crystal  system  functional  remark  result
the gas-phase dissociative electron attachment e⁻ + S(OH)(OtBu) → S(OtBu)⁻ + OH  -  PBE0-D3(BJ)//ωB97X-D3(BJ)  not checked against measurements  reaction threshold energy from thermochemistry at 0 K 1.52 eV
a shorted capacitor of polar (Pca21) Hf0.5Zr0.5O2 (001) between O-ended IrO2(100) electrodes  8 cation planes thick, ordered alloy, rutile IrO2 strained to fit the film, abrupt single-domain model, polarization counted from cubic fluorite, with 1/2 O added and 1/2 H added for each outermost cation at its top interface, polarized toward the top interface, at the interface that the polarization points away from  r2SCAN+rVV10  not checked against measurements; the film reconstructed here  areal density of contacts between oxygen in the film and iridium in the electrode 7.6 per nm²; min. contact length (film O to electrode Ir) 1.85 Å; avg. contact length, film O to electrode Ir 1.92 Å; areal density of contacts between zirconium in the film and oxygen in the electrode 5.0 per nm²; min. contact length (film Zr to electrode O) 2.19 Å; avg. contact length, film Zr to electrode O 2.40 Å